{"compound": "initially adsorbate-free 4H-SiC(11-20) bearing 3.7 adsorbed HBr per nm²", "system": "removal of one surface atom as SiBr(g), 1.07 nm² cell", "method": "rev-vdW-DF2//r2SCAN+rVV10", "remark": "not checked against measurements; an upper bound", "ΔE_removal at the most favorable site found, with any ligands drawn from the surface [eV]": 7.07}